Simulation summary

formula  symmetry  method  ΔH_f [eV per atom]
yttrium gallium oxide (Y4Ga2O)  I4/mmm  DFT (LDA)  -1.3